nickel trialuminide [P-6m2] was studied in DFT-PBEsol, where its average DOS within approximately ±0.2 eV of the Fermi level equals 0.406 states/eV per atom.
Within PW91, MnRh₃B₂C₂ [P-6m2] (-2.4% [0001] uniaxial strain) is found to have an average DOS within approximately ±0.2 eV of the Fermi level of 0.286 states/eV per atom.
WHfSe₂Te₂ [P-6m2] was studied in PBE+D3(BJ), where its average DOS within approximately ±0.2 eV of the Fermi level equals 0.578 states/eV per atom.
In₃Al [P-6m2] was studied in DFT-PBE, where its average DOS within approximately ±0.2 eV of the Fermi level equals 0.468 states/eV per atom.
Within MS2, A15-type V₃Ge (lattice fixed to that of V₃Si) is found to have an average DOS within approximately ±0.2 eV of the Fermi level of 1.319 states/eV per atom, a spin polarization near E_F of -14.12 % and a maximum site-projected spin moment of 0.113 μB.
PdCoGe [P6₃/mmc] was studied in DFT (LDA) (remark: not the ground state), where its average DOS within approximately ±0.2 eV of the Fermi level equals 0.812 states/eV per atom, its spin polarization near E_F equals -25.07 % and its maximum site-projected spin moment equals 0.423 μB.
ZrNbTi2Si4 [Pmmm] was studied in DFT-PBEsol, where its average DOS within approximately ±0.2 eV of the Fermi level equals 0.559 states/eV per atom.
TaGe [Fm-3m] (lattice fixed to that of HfGe) was studied in DFT-r2SCAN, where its average DOS within approximately ±0.2 eV of the Fermi level equals 0.651 states/eV per atom.
GePbCSn [P3m1] was studied in AM05, where its average DOS within approximately ±0.2 eV of the Fermi level equals 0.498 states/eV per atom and its mean Fermi velocity ⟨v_F⟩ equals 6.776 10⁵ m/s.
Within DFT-PBE, TaNbN [Cm] (ε_biax = +4.5% in the (001) plane) is found to have an average DOS within approximately ±0.2 eV of the Fermi level of 0.413 states/eV per atom.
cerium antimonide [Fm-3m] ((001) biaxial strain, ε_∥ = +2%, ε_⊥ = 0) was studied in DFT-PBEsol (remark: doubtful), where its average DOS within approximately ±0.2 eV of the Fermi level equals 3.422 states/eV per atom and its spin polarization near E_F equals 89.11 %.
Pb₆SiC₃ [R3m] was studied in vdW-DF2, where its average DOS within approximately ±0.2 eV of the Fermi level equals 0.484 states/eV per atom.
Within WC, ZrMoN₂ [P4/mmm] is found to have an average DOS within approximately ±0.2 eV of the Fermi level of 0.623 states/eV per atom and a mean Fermi velocity ⟨v_F⟩ of 4.979 10⁵ m/s.
Within DFT-r2SCAN, AlBNSb [P3m1] is found to have an average DOS within approximately ±0.2 eV of the Fermi level of 0.158 states/eV per atom.
Within DFT-PBEsol, HgGaSe₂Br [P2/m] (lattice fixed to that of CdGaSe₂Br) (remark: doubtful) is found to have an average DOS within approximately ±0.2 eV of the Fermi level of 0.054 states/eV per atom.
Within DFT (LDA), MgSnSTe [P4/mmm] (at 1.5 GPa) (remark: doubtful) is found to have an average DOS within approximately ±0.2 eV of the Fermi level of 0.123 states/eV per atom.
Within vdW-DF-cx, TiNbCo₄ [F-43m] is found to have an average DOS within approximately ±0.2 eV of the Fermi level of 1.461 states/eV per atom.
Sn4C3Ge [P3m1] was studied in rev-vdW-DF2, where its average DOS within approximately ±0.2 eV of the Fermi level equals 0.220 states/eV per atom.
CuIn2 [Cmmm] was studied in DFT-PBEsol, where its average DOS within approximately ±0.2 eV of the Fermi level equals 0.351 states/eV per atom.
Ta2VC3 [Immm] (-0.75% biaxial strain in the (100) plane) was studied in rev-vdW-DF2, where its average DOS within approximately ±0.2 eV of the Fermi level equals 0.408 states/eV per atom.
hexagonal Ni₂In [P6₃/mmc] (under 10 GPa) was studied in PBEsol+SOC (remark: doubtful: the average over energy may be far from the value at the Fermi level itself, and can even change the other way), where its average DOS within approximately ±0.2 eV of the Fermi level equals 0.622 states/eV per atom.
Zr₂Te₃ [R-3] was studied in DFT-PBE, where its average DOS within approximately ±0.2 eV of the Fermi level equals 0.469 states/eV per atom.
ZrTa₂TiSi₄ [Pmm2] was studied in DFT-PBE, where its average DOS within approximately ±0.2 eV of the Fermi level equals 0.483 states/eV per atom.
Within DFT (LDA), VCuBr₂F [P2/m] is found to have an average DOS within approximately ±0.2 eV of the Fermi level of 0.617 states/eV per atom, a spin polarization near E_F of 99.57 % and a maximum site-projected spin moment of 2.542 μB.
A sheet of MgSiSe3 was studied in PBEsol+SOC, where its average DOS within approximately ±0.2 eV of the Fermi level equals 0.337 states/eV per atom.
Within PBE+SOC, HfWC2 [R-3m] is found to have an average DOS within approximately ±0.2 eV of the Fermi level of 0.289 states/eV per atom and a mean Fermi velocity ⟨v_F⟩ of 5.898 10⁵ m/s.
PtCoNi2Si4 [Pm] was studied in DFT-PBE, where its average DOS within approximately ±0.2 eV of the Fermi level equals 0.283 states/eV per atom.
V₃Sb₂Se₃ [P-62m] was studied in DFT-PBEsol, where its average DOS within approximately ±0.2 eV of the Fermi level equals 0.771 states/eV per atom, its spin polarization near E_F equals 52.80 % and its maximum site-projected spin moment equals 1.140 μB.
PbTiS3 [Pm-3m] was studied in DFT (LDA), where its average DOS within approximately ±0.2 eV of the Fermi level equals 0.328 states/eV per atom.
Within DFT-PBEsol, WMoCo2Al4 [Pmm2] (remark: not the ground state) is found to have an average DOS within approximately ±0.2 eV of the Fermi level of 0.815 states/eV per atom, a spin polarization near E_F of 6.26 % and a maximum site-projected spin moment of 0.772 μB.
1T-TiSe2 [P-3m1] (+1% biaxial strain in the (0001) plane) was studied in PBE+D3(BJ), where its average DOS within approximately ±0.2 eV of the Fermi level equals 0.307 states/eV per atom, its mean Fermi velocity ⟨v_F⟩ equals 3.972 10⁵ m/s, its strain-induced change in total energy equals 1.412 meV per atom and its average in-plane stress (σ_xx + σ_yy)/2 (tensile > 0) equals 1.305 GPa.
Within DFT-PBE, HfMoN₂ [P-6m2] (ε_biax = -2% in the (0001) plane) is found to have an average DOS within approximately ±0.2 eV of the Fermi level of 0.576 states/eV per atom, a strain-induced change in total energy of 13.21 meV per atom and an average in-plane stress (σ_xx + σ_yy)/2 (tensile > 0) of -9.855 GPa.